Calculated properties

SnSb2S2Te2 in R3m, No. 160 by rVV10 -> formation energy per atom -0.28 eV/atom
Al2Sr2Si2PN5 in P1, No. 1 by r²SCAN+SOC -> formation energy per atom -1.24 eV/atom
TiTaNb2N4 in P4mm by OFR2 -> formation energy per atom -1.38 eV/atom
Mg2SeTe in R-3m, No. 166 by DFT (PBEsol) -> formation energy per atom -1.01 eV/atom